First-principles data

When Ga substituting for Co (next to 1 Co, 8 Fe and 3 Ni) in Fe8Co5Ni3 [P2/m] (1 in 10) is calculated with DFT-PBEsol, the lattice constant a is 4.977 Å, the lattice constant b is 3.491 Å, the lattice constant c is 10.27 Å, the mean distance from the doped site to its 12 nearest neighbours is 2.516 Å and the change in volume per atom is -1.015 %.
When rhombohedral Mg$_{2}$AsI [R3m] is calculated with HSE06@PBE, the calculated smallest direct gap is 1.516 eV.
We ran DFT (LDA) on a neutral Zr vacancy in ZrTiH2 [P-4m2] (32-atom cell, from the pure elements) (remark: doubtful: it includes the strain energy of another functional's geometry) and found that its formation energy is 3.29 eV.
We ran WC on lead-site antimony (site 5 of 5) in monoclinic Pt-Pb-Sn compound Pt$_{2}$Pb$_{7}$Sn [Cm] (14.3% Sb doping) and found that its density of states within about 0.4 eV of the Fermi level is 0.498 states/eV per atom.
We ran DFT-PBEsol on phosphorus-site oxygen (next to 1 Al and 3 In) in trigonal InAl$_{2}$P$_{2}$As [P3m1] (sublattice concentration 1/8) (remark: doubtful: the moment doesn't fit the electron count, so bands are partly filled on this k-mesh) and found that its net spin moment of the cell is 0.555 μB and its largest spin moment on one atom is 0.043 μB.
When the (110) surface of L10 NiPd [P4/mmm] (7.5 Å film) is calculated with DFT-PBEsol, the density of states within about 0.2 eV of the Fermi level is 1.668 states/eV per atom, the spin polarisation near the Fermi level is -73.10 % and the largest spin moment on one atom is 0.880 μB.
When trigonal Bi$_{2}$TeSe [P3m1] is calculated with r2SCAN+D3(BJ) (remark: doubtful: it includes the strain energy of another functional's geometry), the formation energy is -0.28 eV/atom.
When the (110) surface plane of cubic BSb [F-43m] (7.4 Å thick layer) is calculated with RPBE, the electron affinity is 4.26 eV.
When phenacite-type Ge$_{3}$N$_{4}$ is calculated with HSE06@PBE, the calculated band gap is 3.61 eV.
Experimentally, CuI (F-43m) has an electron affinity of 3 eV. When a 2D slab of trigonal copper iodide (CuI) [P3m1] (1L) is calculated with DFT-HSE06, the electron affinity is 2.29 eV.
We ran DFT-r2SCAN on tellurium-site bismuth (site 2 of 2) in rhombohedral Ge$_{2}$TeSe [R3m] (sublattice concentration 1/8) and found that its calculated gap between filled and empty levels is 0.000 eV.
We ran vdW-DF-cx on a 2D slab of monoclinic Sb$_{4}$AsTe$_{4}$Br [Cm] (1L) (remark: doubtful) and found that its electron affinity is 4.50 eV.